First-principles data

PBEsol+DMFT predicts that C<sub>12</sub>H<sub>10</sub>CuN<sub>12</sub> (P-1) (+1.5% biaxial strain parallel to (001)) has a largest screened d-shell local moment in the paramagnetic phase of 0.717 μ_B and a largest instantaneous d-electron local moment of 0.875 μ_B.